monoclinic Ca₃SiN₃H (C2/c)
functional: DFT-r2SCAN
energy above hull: 0.0 meV/atom
cohesive energy: 4.70 eV/atom
density: 2.86 g/cm³